Computed values

| crystal | symmetry | case | theory | lowest optical phonon at the zone centre (negative if imaginary) [cm⁻¹] |
|---|---|---|---|---|
| NaMgP | P6₃mc, #186 | +2.25% (0001) biaxial strain | LDA | 64.14 |
| Ag₄OS | P4̄3m, #215 | - | GGA-PBEsol | 18.35 |
| GeZr2O6 | C222 | - | rigid-ion Morse (force field) | 21.01 |
| RbLuSe₂ | R3̄m, #166 | - | revPBE+D3 | 64.67 |